crystal	space group	system	functional	remark	result
Sc2ZrMoO8	Cmmm	(112) surface, ending in O over 3 O, from the bulk band edges	HSE06 hybrid DFT	-	IP 7.95 eV
PbFCl-type NdOCl	-	Mg-on-Nd substitution (Mg_Nd)	r2SCAN with HSE06 band edges	further charges may be stable	number of unpaired non-4f electrons (q = +2) 1; number of unpaired non-4f electrons (q = 0) 1; number of unpaired non-4f electrons (q = -1) 0.00
Cs2Ac2ZrSe6	C2/m	Nb on Zr's site, in the growth that favours it most	r2SCAN+rVV10 with HSE06 band edges	-	defect formation energy at mid-gap 1.13 eV
TiSn2O4	P42/mbc	F on O's site, site 8h at 0.1 0.62 0	r2SCAN with HSE06 band edges	-	charge-state transition level (+/0) referenced to the VBM 1.40 eV; charge-state transition level (+/0) under the CBM 0.55 eV
orthorhombic Sc₇Ge₂Te₂(001) surface	Imm2, no. 44	top layer 2 Sc, then Sc and, on the other side, top layer Te, then 2 Sc	r2SCAN meta-GGA	-	surface energy γ̄ (mean of top and bottom surfaces) 0.96 J m⁻²; tensile surface stress averaged over both faces and all in-plane directions 1.5 N/m
chalcopyrite CuGaSe2	I-42d	interstitial Se	DD-RSH-CAM	-	charge-state transition level (+/0) referenced to the VBM 0.54 eV; charge-state transition level (+/0) under the CBM 1.46 eV
Tb3CuSnS7	P63	S vacancy, site 6c at 0.08 0.56 0.26, in the growth that favours it most	r2SCAN with HSE06 band edges	further charges may be stable	defect formation energy at mid-gap 1.24 eV
triclinic C₂₀H₂₄N₂O₁₄Rb₂(010) surface	P-1, no. 2	top layer H, then 2 H, from the bulk band edges	HSE06 hybrid DFT	-	E_vac − E_CBM 4.06 eV